Langmuir–Hinshelwood step cyclo[CH(O)CH2CHCHCHCHCH2CH](a) + O(a) → cyclo[C(O)CH2CHCHCHCHCH2CH](a) + OH(a) over Cu(111) | rev-vdW-DF2 (remark: not checked against measurements) | reaction energy (each species adsorbed separately): -0.90 eV
beta-silicon nitride, Cr_Si defect, neutral, 2 unpaired electrons, 1e20 defects/cm³, averaged over directions | HSE06 (partly with r²SCAN force constants) + T-matrix and Boltzmann transport (remark: the same calculation in r2SCAN missed its lab check; leaves out scattering by the defect's spin or reorientation; this method makes the pure crystal's conductivity far too high) | lattice thermal conductivity at 300 K (free paths limited by boundaries to 20 nm): 19.0 W/(m K) | lattice thermal conductivity at 300 K (free paths limited by boundaries to 100 nm): 38.0 W/(m K) | lattice thermal conductivity at 300 K (free paths limited by boundaries to 1000 nm): 69.4 W/(m K)